Simulation summary

With DFT-LDA, we obtain for the polar Pca2₁ phase of HfO2 with 6.25 cat.% Sc and H on 3.12% of anion sites (stress-free, one quasi-random Hf30Sc2O62H2 cell) (remark: not checked against measurements) an arithmetic mean of the Voigt and Reuss bulk moduli of 232 GPa and a Hill average of the shear modulus, μH of 115 GPa.
With r2SCAN meta-GGA, we obtain for the polar Pca2₁ phase of ZrO2 with 6.25 cat.% Al and H on 3.12% of anion sites (stress-free, one quasi-random Zr30Al2O62H2 cell) (remark: not checked against measurements) an arithmetic mean of the Voigt and Reuss bulk moduli of 195 GPa and a Hill average of the shear modulus, μH of 96 GPa.